Compound; Space group; System; Functional; Result
NiCo₄Ge₂; R3̄m, No. 166; +0.75% biaxial strain in the (0001) plane; DFT-PBEsol; "lattice constant a 3.901 Å; lattice constant c 18.90 Å; density 8.793 g/cm³; mean distance to the nearest neighbour 2.341 Å; shortest distance from Co to its first shell of neighbours 2.313 Å; longest distance from Co to its first shell of neighbours 2.750 Å"
GdInS2; R-3m; -; MS-B86bl; mean electron effective mass 2.10 electron masses
Mg2CdZnTe4; I-42m; -; DFT-PBEsol; calculated smallest direct gap 1.537 eV
C₁₂H₂₄N₂S₂; P1̄, No. 2; -; GW (G0W0@r²SCAN); calculated band gap 4.58 eV